Q: What does hybrid DFT (HSE06) give for As6N7O7SbTh14 [#143]?
A: The theoretical band gap is 1.31 eV.

Q: What does DFT (r2SCAN) give for Al2N6W3 [#182]?
A: The theoretical band gap is 0.75 eV.

Task: estimate the hybrid DFT (HSE06) result for EuNbO6PrSr [#2] (remark: 4f levels left out).
Answer: theoretical band gap 1.56 eV

Task: estimate the DFT (r2SCAN) result for Ga2Mn3Ni7Y6 [#12].
Answer: theoretical band gap 0.00 eV

Task: estimate the r2SCAN+U result for LiMgMnMoO4 [#119].
Answer: theoretical band gap 3.18 eV

Q: What does hybrid DFT (HSE06) give for AlPO4 [Fddd]?
A: The theoretical band gap is 7.41 eV.
In experiments on AlPO4 (phase not stated), the optical gap is 8.1 eV.

Task: estimate the DFT (r2SCAN) result for AgFNO3Rb [#187].
Answer: theoretical band gap 1.67 eV

Q: What does hybrid DFT (HSE06) give for BaCrH6Ru [#9]?
A: The theoretical band gap is 2.05 eV.